C4H6ClLiO6 [#2], mobile holes (h⁺) by HSE06 with spin–orbit coupling (remark: The holes are so heavy that they may hop rather than move in bands, which the calculation assumes) => thermopower at 900 K for a doping level of 1e+18 cm⁻³ 869 μV K⁻¹, thermopower at 900 K for a doping level of 1e+19 cm⁻³ 671 μV K⁻¹, thermopower at 900 K for a doping level of 1e+20 cm⁻³ 472 μV K⁻¹, thermopower at 900 K for a doping level of 1e+21 cm⁻³ 273 μV K⁻¹
CaBi2HfO6 [#146], electrons in the conduction band by r2SCAN with spin–orbit coupling => thermopower at 900 K for a doping level of 1e+18 cm⁻³ -712 μV K⁻¹, thermopower at 900 K for a doping level of 1e+19 cm⁻³ -514 μV K⁻¹, thermopower at 900 K for a doping level of 1e+20 cm⁻³ -317 μV K⁻¹, thermopower at 900 K for a doping level of 1e+21 cm⁻³ -132 μV K⁻¹
AgBiMo2O8 [#119], mobile holes (h⁺) by HSE06 with spin–orbit coupling => thermopower at 900 K for a doping level of 1e+18 cm⁻³ 765 μV K⁻¹, thermopower at 900 K for a doping level of 1e+19 cm⁻³ 566 μV K⁻¹, thermopower at 900 K for a doping level of 1e+20 cm⁻³ 368 μV K⁻¹, thermopower at 900 K for a doping level of 1e+21 cm⁻³ 166 μV K⁻¹
Ba4BiAsO [#107], electrons in the conduction band by r2SCAN with spin–orbit coupling (remark: The undoped crystal's own electrons and holes change the coefficient by 10 μV/K or more up to 10¹⁸ per cm³ at 600 K and up to 10¹⁹ at 900 K, and the second set's often at heavier doping and lower temperature too. Those values hang on the gap, and on giving electrons and holes the same relaxation time. r2SCAN usually makes a gap too narrow. HSE06 gives these bands a gap of 0.70 eV) => thermopower at 900 K for a doping level of 1e+18 cm⁻³ -193 μV K⁻¹, thermopower at 900 K for a doping level of 1e+19 cm⁻³ -309 μV K⁻¹, thermopower at 900 K for a doping level of 1e+20 cm⁻³ -159 μV K⁻¹, thermopower at 900 K for a doping level of 1e+21 cm⁻³ -87 μV K⁻¹